Computed values

PET-OMat-S (machine-learned potential) predicts that ordered Cd0.5Hg0.5S0.75Te0.25 (No. 156) has a ΔEf of -0.32 eV/atom.
rVV10 gives alpha-ClNZr (remark: doubtful) a direction-averaged hole mass mh (harmonic mean) of 0.701 mₑ.